First-principles data

r2SCAN+rVV10 predicts that rhombohedral ordered HfNCl<sub>0.5</sub>Br<sub>0.5</sub> (R3m) has an electron effective mass m* of 0.90 m_0. PBE predicts that monoclinic CuAlW<sub>2</sub>O<sub>8</sub> (C2/c) has an electron effective mass m* of 1.64 m_0. PBE+D3(BJ) gives trigonal WSSe (P-3m1) an electron effective mass m* of 0.50 m_0. LAK gives monoclinic ordered YInGa<sub>1.5</sub>Al<sub>0.5</sub>N<sub>4</sub> (Pm) an electron effective mass m* of 0.19 m_0. PBEsol gives trigonal Ga<sub>3</sub>Al<sub>3</sub>As<sub>3</sub>Sb<sub>2</sub>P (P31m) (remark: doubtful) an electron effective mass m* of 0.18 m_0. LDA predicts that In2SeS (R3m) has an electron effective mass m* of 0.09 m_0. PBE predicts that triclinic ordered HfSi<sub>0.5</sub>Ge<sub>0.5</sub>O<sub>4</sub> (P-1) has an electron effective mass m* of 0.60 m_0. r²SCAN gives Ca3AsPO8 (R3m) an electron effective mass m* of 0.52 m_0. PBEsol gives monoclinic ordered Sn<sub>0.5</sub>Si<sub>0.5</sub>O<sub>2</sub> (Pc) an electron effective mass m* of 0.64 m_0. r2SCAN+rVV10 gives a two-dimensional structure of monoclinic MnP<sub>2</sub>SnS<sub>6</sub> (C2) (1-layer-thick film) an electron effective mass m* of 1.27 m_0. PBEsol+D3 predicts that rhombohedral KBiO<sub>3</sub> (R-3) has an electron effective mass m* of 0.48 m_0. LDA predicts that orthorhombic PbAl<sub>2</sub>O<sub>4</sub> (Ama2) has an electron effective mass m* of 0.98 m_0.